First-principles data

hcp Tm (space group P63/mmc) / B3LYP (remark: 4f moments left out) / spin contribution to the Tm magnetic moment: 0.33 Bohr magnetons [measured: ordered moment = 7 μB (hexagonal, for Tm, neutron diffraction)]